DFT results

crystal & space group & system & method & remark & result \\
\hline
N$_{5}$S$_{5}$Cl & C2/c, monoclinic & I$_\text{Cl}$, sublattice concentration 1/4 & SCAN+rVV10 & doubtful: it includes the strain energy of another functional's geometry & energy of substitution 0.69 eV \\
Sr$_{2}$AuAg$_{3}$Al$_{4}$ & P$\bar{4}$m2, tetragonal & neutral He$_\text{i}$, 30 atoms per supercell, pure elements as reference & r²SCAN & - & defect formation energy 1.45 eV \\